## PbO [Aem2]
r2SCAN+rVV10 shifted to the HSE06 gap results
direct absorption onset at α = 1 μm⁻¹: 2.81 eV
calculated energy difference ΔE (absorption onset minus band gap): 0.25 eV
direct absorption onset at α = 10 μm⁻¹: 3.14 eV
direct absorption coefficient at 589 nm: 0.00 per μm
ideal PCE at 0.5 μm absorber thickness (direct transitions only): 6.2 %

## Mg2Ir [I4/mcm], Mössbauer signal from 193Ir nuclei
r2SCAN results
Ir Mössbauer shift δ (w.r.t. Ir metal): 0.56 mm/s

## Ti4ZnIn3 [P4/mmm]
r2SCAN results
ΔH_f: -0.26 eV/atom

## Ba2Mg3Ga2 [C2/m]
r2SCAN results
average QTAIM charge of Ba: 1.10 e
average QTAIM charge of Mg: 1.10 e
average QTAIM charge of Ga: -2.75 e

## Ge2SiSe4 [P2_1/c]
r2SCAN+rVV10 results
nearest-neighbour bond length d(Si–Se): 2.27 Å
nearest-neighbour bond length d(Ge–Se): 2.56 Å

## PdIn [Cmcm]
r2SCAN results
ε_2^inter(3 eV): 7.5
ε_2^inter(5 eV): 7.0

## Rb4Tb3NpS8 [R-3m]
r2SCAN+rVV10 results
ΔH_f: -2.11 eV/atom

## Ti4InAlC2 [P-6m2]
r2SCAN results
nearest-neighbour bond length d(Ti–C): 2.10 Å
nearest-neighbour bond length d(Ti–Al): 2.89 Å
nearest-neighbour bond length d(Ti–In): 3.02 Å

## Ba2CuZn3 [Fmmm]
r2SCAN results
5p-projected electron count per Ba site in the occupied bands: 6.0
DOS-weighted average of E − E_F over occupied Ba 5p states: -13.97 eV
3d-projected electron count per Cu site in the occupied bands: 9.9
DOS-weighted average of E − E_F over occupied Cu 3d states: -2.86 eV
3d-projected electron count per Zn site in the occupied bands: 10
DOS-weighted average of E − E_F over occupied Zn 3d states: -7.44 eV

## NiAl2Si [P-3m1]
r2SCAN results
nearest-neighbour bond length d(Ni–Si): 2.26 Å
nearest-neighbour bond length d(Ni–Al): 2.44 Å

## Na3Ce3PaS8 [R-3m]
r2SCAN+rVV10 shifted to the HSE06 gap results
zero-frequency electronic refractive index: 2.24
optical permittivity ε_opt: 5.00
real part of the complex refractive index at 589 nm: 2.19
Δn (long-wavelength limit): 0.215
double refraction for 589 nm light: 0.040
direct absorption onset at α = 1 μm⁻¹: 1.71 eV

## PbAlF5 [I4/m]
r2SCAN results
mean atoms-in-molecules (AIM) basin volume for Pb: 20.6 Å3
mean atoms-in-molecules (AIM) basin volume for Al: 3.0 Å3
mean atoms-in-molecules (AIM) basin volume for F: 13.6 Å3

## Ba3AsN [Pnma]
r2SCAN with spin–orbit coupling results
spin-splitting energy ΔE (VB): 0.00 meV
valence-band spin-splitting strength α_v: 0.00 eV Å
SOC-induced conduction-band spin splitting: 0.00 meV
conduction band spin splitting parameter α_c: 0.00 eV Å

## WFeIr2 [Pmmm]
r2SCAN results
V_zz(W): -8.10 ×10²¹ V/m²
electric field gradient asymmetry η at the tungsten nucleus: 0.82
V_zz(Fe): -2.86 ×10²¹ V/m²
electric field gradient asymmetry η at the iron nucleus: 0.90

## Mn2Rh4Ir3 [C2/m]
r2SCAN results
N(E_F) including spin-orbit coupling: 0.93 per eV per atom
binding energy per atom relative to free atoms (SOC included): 5.40 eV/atom

## triplite Mn2(PO4)F
r2SCAN+U results
ratio of bulk to shear moduli (K/G): 2.54
longitudinal wave velocity: 6.63 km/s
v_t: 3.37 km/s
average speed of sound: 3.77 km/s
Θ_D: 491 K
minimum lattice contribution to the thermal conductivity: 1.4 W m-1 K-1

## CsBiMgTe3 [P21/m]
r2SCAN+rVV10 results
calculated lowest direct bandgap: 1.95 eV
calculated band gap including spin-orbit coupling: 1.03 eV

## Na3PaNp3S8 [R-3m]
r2SCAN results
magnetization M: 0.87 Bohr magnetons per atom

## Sc8Se [P-62m]
r2SCAN results
shear modulus μ: 41.5 GPa
modulus of elasticity in tension: 102 GPa
transverse contraction ratio: 0.22
crystallographic density D_x: 3.47 g/cm^3
modulus of hydrostatic compression: 61.5 GPa
universal anisotropy: 0.23

## RhSbSe [Pmn2_1]
r2SCAN results
4d-projected electron count per Rh site in the occupied bands: 8.3
DOS-weighted average of E − E_F over occupied Rh 4d states: -2.93 eV
5s-projected electron count per Sb site in the occupied bands: 1.6
DOS-weighted average of E − E_F over occupied Sb 5s states: -9.71 eV
5p-projected electron count per Sb site in the occupied bands: 3.0
DOS-weighted average of E − E_F over occupied Sb 5p states: -3.65 eV

## Ti6NbSb [Amm2]
r2SCAN results
magnitude of the Sb quadrupole coupling constant: 47.3 MHz
highest ν_NQR(Sb): 13.4 MHz

## AgCuF4 [I4/mcm]
r2SCAN results
nearest-neighbour bond length d(Cu–F): 1.79 Å
nearest-neighbour bond length d(Ag–F): 2.43 Å

## K3DyAs2S8 [C2/c]
r2SCAN+rVV10 results
hole effective mass at 10 degrees from the direction perpendicular to the bc plane: 0.93 m₀
b-axis hole mass m_h,b: 1.0 m₀
hole effective mass m_h* at 10° from [001]: 5.0 m₀

## Sr4Te3Se [P2/c]
r2SCAN+rVV10 results
B_0: 39 GPa